Computed values

an As vacancy near the interface of Al2O3 on cation-terminated In0.5Ga0.5As(001) (4.9 Å into the In0.5Ga0.5As from interface 1, the upper cation-terminated (001) face of In0.5Ga0.5As against Al2O3, at a site bonded to 2 Ga + 2 In) was studied in HISS (remark: one site in one model; one charge is only metastable; the defect moves or rebonds away from this site; includes a wider rearrangement of the stack; the same calculation in HSE06 missed its lab check), where its transition level above valence band of In0.5Ga0.5As (-2/-3) equals 1.26 eV.